Simulation summary

Be2SnGeAs4 (I-4), at 300 K by r²SCAN -> lattice thermal conductivity along the a axis within a single 100 nm grain 10 W m⁻¹ K⁻¹, lattice thermal conductivity along the b axis within a single 100 nm grain 10 W m⁻¹ K⁻¹, intragranular κ_lat along the c axis (grain size 100 nm) 8.3 W m⁻¹ K⁻¹